DFT results

CaMg5P4 (space group P-3m1) by r2SCAN+D4 => calculated widest gap near the Fermi level 1.673 eV, calculated gap between filled and empty levels 1.673 eV
Hf2Pt2S3Se5, sheet by HSEsol => calculated widest gap near the Fermi level 1.302 eV, calculated gap between filled and empty levels 1.302 eV
InAlN2 (space group Pmn21), neutral In-on-Al antisite (site 2 of 2), 32-atom cell by HSE06 hybrid DFT => calculated widest gap near the Fermi level 2.232 eV, calculated gap between filled and empty levels 2.232 eV; vs lab value: Al0.5In0.5N (alloy, wurtzite, P63mc): optical gap = 2.56 eV (film, sputtered on sapphire, degenerate n-type 10^20-10^21 cm-3, Burstein-Moss shifted)
GaGeO₃ (space group P3̄1m), Al-for-Ga substitution, 1 in 6 by r2SCAN meta-GGA => calculated widest gap near the Fermi level 3.124 eV, calculated gap between filled and empty levels 3.124 eV
Bi2Se3 (space group R-3c), neutral Se interstitial, 30-atom cell by r2SCANh => calculated widest gap near the Fermi level 1.268 eV, calculated gap between filled and empty levels 1.268 eV; vs lab value: undoped Bi2Se3 (tetradymite, R-3m): band gap = 0.27 eV (298 K)
TiPtO₄ (space group I4₁md) by r2SCANh => calculated widest gap near the Fermi level 1.948 eV, calculated gap between filled and empty levels 1.948 eV
Be2SnGeAs4 (space group I-4), Si substituting for Ge, 1 in 4 by r2SCAN+rVV10 => calculated widest gap near the Fermi level 0.949 eV, calculated gap between filled and empty levels 0.949 eV
high-pressure delta-vanadium pentoxide, Ir-for-vanadium substitution, 1 in 8 by LC-ωPBE => calculated widest gap near the Fermi level 7.189 eV, calculated gap between filled and empty levels 7.189 eV, net spin moment of the cell 2 μB, largest spin moment on one atom 0.888 μB; vs lab value: undoped V2O5 (Pmmn): band gap = 2.2 eV (indirect)
yttrium orthoaluminate perovskite, H-for-O substitution (5-fold site), 8.33% H by revTPSS => calculated widest gap near the Fermi level 4.148 eV, calculated gap between filled and empty levels 0.419 eV
cubic barium zirconate, Si-for-O substitution, 16.7% Si by DFT (PBEsol) => calculated widest gap near the Fermi level 0.277 eV, calculated gap between filled and empty levels 0.000 eV; vs lab value: undoped BaZrO3 (cubic perovskite, Pm-3m): band gap = 5.3 eV
TlGeVCl₆ (space group P312), Cd-for-Tl substitution, 25% Cd by HSE06 hybrid DFT (remark: doubtful: the cells may differ in a second way, such as a distortion that only some of them made, so their differences needn't come from the stated change) => calculated widest gap near the Fermi level 1.298 eV
SrAg₂S₂ (space group Fddd), La-for-Sr substitution, 1 in 6 by r2SCAN meta-GGA => calculated widest gap near the Fermi level 1.328 eV, calculated gap between filled and empty levels 0.000 eV
monoclinic arsenic triselenide (space group P2₁/c), Ga-for-As substitution (site 1 of 2), 1 in 16 by CAM-B3LYP => calculated widest gap near the Fermi level 4.831 eV, calculated gap between filled and empty levels 4.831 eV; vs lab value: undoped As2Se3 (P21/c): band gap = 1.85 eV
CaZr₂TeO₈ (space group Cmmm), P-for-O substitution (next to 1 Ca, 1 Te and 1 Zr), 1 in 16 by r2SCAN+D3(BJ) => calculated widest gap near the Fermi level 1.330 eV, calculated gap between filled and empty levels 1.330 eV
Pb₃SnSe₂Te₂ (space group R3m), Sb-for-Te substitution (next to 6 Pb), 1 in 8 by MS2 => calculated widest gap near the Fermi level 0.256 eV, calculated gap between filled and empty levels 0.000 eV
B₅P₂As₂Sb (space group R3m), Si-for-As substitution (site 2 of 2), 1 in 6 by DFT (PBEsol) => calculated widest gap near the Fermi level 0.418 eV, calculated gap between filled and empty levels 0.000 eV